Computed values

* caoxite (CaC₂O₄·3H₂O): HSE calculated bandgap energy 5.44 eV
* orthorhombic SnCl₄·2H₂O [Pbcn, no. 60]: r2SCAN+rVV10 O–H nearest-neighbor distance 0.98 Å, H–Cl nearest-neighbor distance 2.16 Å, Sn–O nearest-neighbor distance 2.17 Å, Sn–Cl nearest-neighbor distance 2.35 Å
* rhombohedral ordered Cs₀.₅Rb₀.₃₇₅Na₀.₁₂₅F [R-3m, no. 166]: r²SCAN hull distance 54 meV atom⁻¹, cohesive energy 3.64 eV atom⁻¹, density 4.26 g/cm^3
* SrPd2O4 [I41/a]: r²SCAN modulus of rigidity 40.1 GPa, E 107 GPa, negative ratio of transverse to axial strain 0.33, density 6.52 g/cm^3, bulk modulus under hydrostatic loading 103 GPa, A^U 1.9